La2CF2 [P-3m1] / rVV10 / electron band mass: 0.70 m_0
Mg4TeSe3 [P-43m] / DFT (PBEsol) / electron band mass: 0.21 m_0
SrCaPb2TeSeS2 [Pm] / DFT (r2SCAN) / electron band mass: 0.28 m_0
InAl2P2Sb [I-4m2] / BEEF-vdW / electron band mass: 0.14 m_0
Y3GaAlSb5 [R3m] / AM05 (remark: doubtful: the gap is so narrow that the bands may be inverted) / electron band mass: 0.05 m_0
In2AsPSe8 [P1] / DFT (LDA) (remark: doubtful: the gap is so narrow that the bands may be inverted) / electron band mass: 0.44 m_0
CsRbAs2F8 [C2] / MS0 / electron band mass: 1.56 m_0
Tl4Au4Se2TeS [Imm2] / HISS / electron band mass: 0.28 m_0
Ba2Ca2SiGeO8 [Pm] / DFT (r2SCAN) / electron band mass: 0.51 m_0
scandium gallium aluminum nitride (ScGaAl2N4) [Pm] / DFT (r2SCAN) / electron band mass: 0.29 m_0
CdAl4As4S [R3m] / hybrid DFT (HSE06) / electron band mass: 0.34 m_0
mercury indium iodide (HgInI) [F-43m] / DFT (LDA) / electron band mass: 0.25 m_0